Interstitial H in SrBiO2Cl (Cmcm) was studied in the study of a defect in DD-RSH-CAM (with r2SCAN+rVV10's lattice and size correction), where its E<sub>C</sub> − E<sub>D</sub> of interstitial hydrogen (DD-RSH-CAM) equals 1.67 eV, its acceptor charge transition level (CTL) of the defect above E<sub>V</sub> in DD-RSH-CAM equals 3.94 eV, its deepest defect level from the nearest band edge (DD-RSH-CAM) equals 1.67 eV and its E<sub>f</sub>(H_i⁺) at the VBM (DD-RSH-CAM, relative to H<sub>2</sub> gas) equals -1.91 eV.
Within the study of a defect in DD-RSH-CAM (on r2SCAN's structures), the point defect H<sub>i</sub> in Na<sub>3</sub>Sr<sub>2</sub>TaO<sub>6</sub> (Fddd, No. 70) is found to have an E<sub>C</sub> − E<sub>D</sub> of interstitial hydrogen (DD-RSH-CAM) of 1.98 eV, an acceptor charge transition level (CTL) of the defect above E<sub>V</sub> in DD-RSH-CAM of 5.23 eV and a deepest defect level from the nearest band edge (DD-RSH-CAM) of 1.98 eV.
Within the study of a defect in DD-RSH-CAM (with r2SCAN's lattice and size correction), the point defect H<sub>i</sub> in Li<sub>3</sub>Cd<sub>2</sub>NbO<sub>6</sub> (Fddd, No. 70) is found to have an E<sub>C</sub> − E<sub>D</sub> of interstitial hydrogen (DD-RSH-CAM) of 1.39 eV, an acceptor charge transition level (CTL) of the defect above E<sub>V</sub> in DD-RSH-CAM of 4.27 eV, a deepest defect level from the nearest band edge (DD-RSH-CAM) of 1.39 eV and an E<sub>f</sub>(H_i⁺) at the VBM (DD-RSH-CAM, relative to H<sub>2</sub> gas) of -2.81 eV.
Within the study of a defect in DD-RSH-CAM (with r2SCAN+rVV10's lattice and size correction), interstitial H in MgGaP12ON21 (P21/m) is found to have an E<sub>C</sub> − E<sub>D</sub> of interstitial hydrogen (DD-RSH-CAM) of 0.69 eV, an acceptor charge transition level (CTL) of the defect above E<sub>V</sub> in DD-RSH-CAM of 3.49 eV, a deepest defect level from the nearest band edge (DD-RSH-CAM) of 0.69 eV and an E<sub>f</sub>(H_i⁺) at the VBM (DD-RSH-CAM, relative to H<sub>2</sub> gas) of -1.91 eV.
The point defect H<sub>i</sub> in ordered Ga<sub>1.75</sub>Al<sub>0.25</sub>O<sub>3</sub> (R-3, No. 148) was studied in the study of a defect in DD-RSH-CAM (with r2SCAN+rVV10's lattice and size correction), where its E<sub>C</sub> − E<sub>D</sub> of interstitial hydrogen (DD-RSH-CAM) equals 0.36 eV, its acceptor charge transition level (CTL) of the defect above E<sub>V</sub> in DD-RSH-CAM equals 6.03 eV, its deepest defect level from the nearest band edge (DD-RSH-CAM) equals 0.36 eV and its E<sub>f</sub>(H_i⁺) at the VBM (DD-RSH-CAM, relative to H<sub>2</sub> gas) equals -3.12 eV.
Within the study of a defect in DD-RSH-CAM (with r2SCAN's lattice and size correction), the point defect H<sub>i</sub> in sodium germanate (Na<sub>2</sub>GeO<sub>3</sub>) (C2/m, No. 12) is found to have an E<sub>C</sub> − E<sub>D</sub> of interstitial hydrogen (DD-RSH-CAM) of 1.23 eV, an acceptor charge transition level (CTL) of the defect above E<sub>V</sub> in DD-RSH-CAM of 5.85 eV, a deepest defect level from the nearest band edge (DD-RSH-CAM) of 1.23 eV and an E<sub>f</sub>(H_i⁺) at the VBM (DD-RSH-CAM, relative to H<sub>2</sub> gas) of -3.33 eV.
Interstitial H in LiGeO2F (Pm) was studied in a hydrogen-like model (on r2SCAN+rVV10's band mass) (remark: a hydrogen-like estimate), where its E<sub>C</sub> − E<sub>D</sub> of interstitial hydrogen (DD-RSH-CAM) equals 0.05 eV and its deepest defect level from the nearest band edge (DD-RSH-CAM) equals 0.05 eV.
The point defect H<sub>i</sub> in CaAs<sub>2</sub>O<sub>6</sub> (P-31m, No. 162) was studied in the study of a defect in DD-RSH-CAM (with r2SCAN+rVV10's lattice and size correction), where its E<sub>C</sub> − E<sub>D</sub> of interstitial hydrogen (DD-RSH-CAM) equals 1.90 eV, its acceptor charge transition level (CTL) of the defect above E<sub>V</sub> in DD-RSH-CAM equals 6.06 eV, its deepest defect level from the nearest band edge (DD-RSH-CAM) equals 1.90 eV and its E<sub>f</sub>(H_i⁺) at the VBM (DD-RSH-CAM, relative to H<sub>2</sub> gas) equals -3.92 eV.
Within the study of a defect in DD-RSH-CAM (on r2SCAN+rVV10's structures), interstitial H in K3TlSnO2F4 (Aea2) is found to have an E<sub>C</sub> − E<sub>D</sub> of interstitial hydrogen (DD-RSH-CAM) of 1.06 eV, an acceptor charge transition level (CTL) of the defect above E<sub>V</sub> in DD-RSH-CAM of 4.73 eV and a deepest defect level from the nearest band edge (DD-RSH-CAM) of 1.06 eV.
The point defect H<sub>i</sub> in InP<sub>6</sub>N<sub>11</sub> (C2/m, No. 12) was studied in the study of a defect in DD-RSH-CAM (with r2SCAN+rVV10's lattice and size correction), where its E<sub>C</sub> − E<sub>D</sub> of interstitial hydrogen (DD-RSH-CAM) equals 0.39 eV, its acceptor charge transition level (CTL) of the defect above E<sub>V</sub> in DD-RSH-CAM equals 3.43 eV, its deepest defect level from the nearest band edge (DD-RSH-CAM) equals 0.39 eV and its E<sub>f</sub>(H_i⁺) at the VBM (DD-RSH-CAM, relative to H<sub>2</sub> gas) equals -1.69 eV.
Within the study of a defect in DD-RSH-CAM (on r2SCAN+rVV10's structures), the point defect H<sub>i</sub> in BiIn<sub>2</sub>O<sub>2</sub>F<sub>5</sub> (Pnma, No. 62) is found to have an E<sub>C</sub> − E<sub>D</sub> of interstitial hydrogen (DD-RSH-CAM) of 0.26 eV, an acceptor charge transition level (CTL) of the defect above E<sub>V</sub> in DD-RSH-CAM of 4.79 eV and a deepest defect level from the nearest band edge (DD-RSH-CAM) of 0.26 eV.